DFT results

We ran r2SCAN ΔSCF on r2SCAN+rVV10 geometries on a Cl atom (in Cl3Si; bonded to Si; Cl-Si 2.02 Å; one of 2 alike) of the adsorbed product of the step Si2Cl6 → SiCl3* + SiCl3* (SiCl3 = trichlorosilyl) on clean AlN(10-10) (coverage 1.08 per nm²) (remark: its lab check passed, but had no case like this; the product may have lower forms) and found that its core-level Cl 2p3/2 binding energy (from the vacuum level of the adsorbate-free surface, calibrated to one measured line) is 205.14 eV.